DFT results

* Be3Cu2B (space group R-3m): DFT (r2SCAN) calculated density 5.48 g cm⁻³, cohesion energy 4.25 eV per atom, density of states at the Fermi level 0.154 per eV per atom
* B6TeO12 (space group P6), temperature: 300: Boltzmann equation in r2SCAN mean fractional phonon linewidth at room temperature from r²SCAN Boltzmann transport calculations 0.55 %, relative coherence contribution to the lattice thermal conductivity at room temperature (BTE, r2SCAN) 3.20 %
* OsRe2Mo (space group Pmm2): DFT (r2SCAN) reflectance at a wavelength of 58.4 nm from time-dependent density functional theory 47.0 %, reflectance at a wavelength of 30.4 nm from time-dependent density functional theory 0.64 %, inverse absorption coefficient α⁻¹ at 58.4 nm from time-dependent density functional theory 4.1 nm, inverse absorption coefficient α⁻¹ at 30.4 nm from time-dependent density functional theory 15.9 nm
* CsCl-type CuSc: DFT (r2SCAN) formation enthalpy -0.27 eV per atom
* double perovskite TaAlSr2O6: PBE0 calculated energy band gap 6.04 eV
* In3YNd2O9 (space group P63cm): r2SCAN+rVV10 K0 156 GPa
* SnIn3Pt2Pd2Ti4Li3 (space group Cm): r2SCAN+rVV10 K0 131 GPa
* Ti5ON4 (space group I4/m), spin-orbit: if heavy: linear response in r2SCAN electron-phonon coupling parameter λel-ph 0.74
* Ni4Si3P (space group Pm): DFT (r2SCAN) net magnetization 0.00 μ_B/atom
* Cd3Te2S (space group P3m1): hybrid DFT (HSE06) calculated energy band gap 0.99 eV
* MnGe7O16 (space group Immm): hybrid DFT (HSE06) formation enthalpy -1.69 eV per atom
* Th2BiLa2SbO2NH (space group Pmm2): hybrid DFT (HSE06) calculated minimum direct energy gap 0.15 eV, calculated density 8.72 g cm⁻³
* hexagonal La2O3, (0001) face: DFT (r2SCAN) surface formation energy 0.80 J m-2
* Ga3OCl5 (space group P-1), (01-1) surface: r2SCAN+rVV10 (remark: perhaps lowered by a distortion) surface formation energy 0.17 J m-2
* L12 Rh3V, (110) face: DFT (r2SCAN) surface formation energy 2.82 J m-2
* Zn3Cu4As2 (space group I4/mmm): r2SCAN+D4 calculated density 7.89 g cm⁻³, signed distance to the hull of all other phases (positive above) 151 meV/atom, density of states at the Fermi level 0.26 per eV per atom
* GaInLiAsS2 (space group Imm2): DFT (r2SCAN) shear elastic modulus 25 GPa, Young's modulus 65 GPa
* ThOS (space group P4/nmm): hybrid DFT (HSE06) formation enthalpy -3.24 eV per atom
* NbScB4 (space group Immm): DFT (r2SCAN) intrinsic resistivity at 300 K 8.0 μΩ·cm
* CaDyNi3P3O (space group P4/nmm): DFT (r2SCAN) calculated density 6.26 g cm⁻³, signed distance to the hull of all other phases (positive above) 17 meV/atom, density of states at the Fermi level 0.41 per eV per atom
* BeB2S4 (space group I-4): hybrid DFT (HSE06) calculated minimum direct energy gap 3.27 eV, calculated density 2.69 g cm⁻³, signed distance to the hull of all other phases (positive above) 37 meV/atom
* In6CdAs4Se4 (space group F-43m), temperature: 300: r2SCAN+rVV10 c-axis lattice thermal conductivity at room temperature from the Boltzmann transport equation with r2SCAN 5.31 W/(m K)
* Al6CuGe2 (space group P-62m), (11-20) face: DFT (r2SCAN) surface formation energy 0.75 J m-2
* ordered Hf0.5Zr0.5Cl4 (space group C2): r2SCAN+rVV10 calculated density 3.62 g cm⁻³, signed distance to the hull of all other phases (positive above) 33 meV/atom, cohesion energy 4.45 eV per atom